amorphous InGaZnO4, In atom (bonded to 6 O; to 5 O without the defect; 2.91 Å from the defect) at interstitial H (charge -1; as a hydroxyl; nearest metals Zn at 2.1 Å, Ga at 2.4 Å, In at 2.5 Å, Zn at 2.6 Å and Zn at 2.7 Å); r²SCAN (remark: such values missed their lab check, which had only other elements; a learned potential made the glass; metals trap two of the electrons, and in HSE06 such forms are almost never as stable as charge +1; includes a lasting rearrangement of the glass); ¹¹⁵In nuclear quadrupole coupling constant (C_Q): 193 MHz; EFG asymmetry parameter η: 0.73